First-principles data

Ge8 Pb3 Si5 [Pmm2], cell parameters taken from Sn<sub>3</sub>Si<sub>5</sub>Ge<sub>8</sub> by PW91 -> electronic DOS in a window of about ±0.4 eV centered on the Fermi energy 0.125 states/eV per atom
Co6 Cr2 P5 Sr1 [Pmmn] by DFT-PBE -> net magnetic moment μ 0.11 μB/atom
yttrium niobate (YNbO<sub>4</sub>) [P-4m2], under an applied pressure of 4 GPa by DFT-PBE -> directional harmonic mean hole mass ⟨1/m<sub>h</sub>*⟩⁻¹ 1.488 m₀
ZnPb2O3, sheet, on the lattice of ZnSn2O3 by DFT-HSE06 -> calculated electronic band gap 3.12 eV
Bi1 I6 In1 K2 [Fm-3m] by PET-OMAD-S (machine-learned potential) -> atomic volume 46.4 Å^3/atom
In2SbP [P-4m2] by r2SCAN+D3(BJ)-ATM -> bulk elastic modulus 56 GPa
Cd4 Mg2 S3 Se3 [P3m1], under an applied pressure of 8 GPa by GLLB-SC -> electron band mass 0.20 m₀
C3 Hf1 Nb1 W1 [P3m1] by SCAN (remark: doubtful: it includes the strain energy of another functional's geometry) -> heat of formation -0.51 eV/atom